DFT results

compound  symmetry  case  functional  remark  result
Au₃GaY₄  No. 8  -  DFT-PBEsol  -  heat of formation -0.83 eV per atom
Ag₂Rb₂S₂Se₂Zr  No. 5  Ti atom occupying a Zr lattice site (Ti_Zr), 1 in every 4 substituted  DFT-r2SCAN  -  calculated maximum gap around the Fermi energy 2.173 eV; calculated E_LUMO − E_HOMO 2.173 eV
As₅BGa₂In₂  No. 119  (100)-oriented surface, 7.9 Å slab  HISS  -  calculated Eg 0.98 eV
Mg3AgCu2  P4/mmm  neutral C interstitial, 24-atom cell  r2SCAN-L  -  N(E) within ~0.4 eV of EF 0.294 states/eV per atom
AlSe  No. 186  two-dimensional (2D) nanosheet, 4 layers thick  BLYP+D3(BJ)  -  E_vac − E_VBM 4.84 eV
Nb₆PdV  No. 139  Cu atom occupying a Pd lattice site (Cu_Pd), 1 in every 4 substituted  N12  doubtful: it includes the strain energy of another functional's geometry  energy of substitution 1.03 eV
Cd₄Hg₄S₅Te₃  No. 6  neutral S-site vacancy (V_S) (site 4 of 5), 32-atom simulation cell  DFT-r2SCAN  -  calculated maximum gap around the Fermi energy 0.298 eV; calculated E_LUMO − E_HOMO 0.298 eV
Fe7Co  I4/mmm  neutral Co vacancy, 32-atom cell  DFT-r2SCAN  -  average outward displacement of the defect's nearest neighbors -0.077 Å; maximum host-atom displacement Δr_max 0.077 Å
Mo₃S₇TaTe  No. 156  neutral Mo-site vacancy (V_Mo) (site 3 of 3), 36-atom simulation cell  r2SCAN+rVV10  doubtful: the average over energy may be far from the value at the Fermi level itself, and can even change the other way  N(E) within ~0.4 eV of EF 0.355 states/eV per atom
IrK₂O₄  No. 12  (001)-oriented surface, 5.8 Å slab  BEEF-vdW  -  workfunction 3.27 eV
Ba2CaS3  Immm  (100) surface, 6.4 Å film  DFT-PBEsol  -  electron affinity 2.40 eV
PdSnY  No. 157  -  DFT-HSE06  -  N(E) within ~0.4 eV of EF 0.321 states/eV per atom
CaSbSn₂  No. 123  neutral Sb-on-Sn antisite (Sb_Sn), 32-atom simulation cell  DFT-PBEsol  -  N(E) within ~0.4 eV of EF 0.498 states/eV per atom
CsH₃Li₂O₃  No. 11  P atom occupying an O lattice site (P_O) (site 2 of 3), P doping level: 8.33%  DFT-PBEsol  -  total spin moment per cell 1 μ_B; largest local magnetic moment (spin contribution) 0.113 μ_B
Ga₃Sr₂  No. 43  (100)-oriented surface, 10.4 Å slab  SG4  -  N(E) within ~0.2 eV of EF 0.494 states/eV per atom
Al₃Au₂Y  No. 191  Sn atom occupying an Al lattice site (Sn_Al), 1 in every 18 substituted  r2SCAN+SOC  -  N(E) within ~0.4 eV of EF 0.280 states/eV per atom
CoPd₅  No. 65  (100)-oriented surface, 7.6 Å slab  DFT-r2SCAN  -  workfunction 4.92 eV
Al₇As₃P₃Sb  No. 44  neutral P-site vacancy (V_P) (site 1 of 3), 28-atom simulation cell, with respect to the elemental phases  PET-OMat-S (machine-learned potential)  -  formation energy 3.69 eV
CrF₅SZn  No. 1  neutral F-site vacancy (V_F) (site 8 of 10), 32-atom simulation cell  HISS  doubtful: a label or description may not fit the structure that was computed  calculated maximum gap around the Fermi energy 2.478 eV; calculated E_LUMO − E_HOMO 2.478 eV
VRuGa  I4mm  -  DFT-PBEsol  -  V/N 13.3 A^3/atom
Ag₄Se₅Sn  -  slab cut parallel to the (001) plane, ca. 8 Å thick, outermost tin exchanged for lead  DFT-HSE06  -  N(E) within ~0.2 eV of EF 0.589 states/eV per atom
IrRh₂  No. 141  (001)-oriented surface, 22.8 Å slab  DFT-HSE06  -  N(E) within ~0.2 eV of EF 0.966 states/eV per atom
Al₂BaS₄  No. 97  (100)-oriented surface, 3.8 Å slab  DFT-HSE06  -  electron affinity 2.55 eV
AlAs₄Ga₅Sb₂  No. 156  Te atom occupying a Sb lattice site (Te_Sb) (next to 4 Ga), 1 in every 8 substituted  DFT-r2SCAN  -  unit-cell parameter a 4.122 Å; unit-cell parameter c 20.36 Å; ⟨dNN⟩ (dopant site, 4-fold coordination) 2.717 Å; change in average atomic volume 0.768 %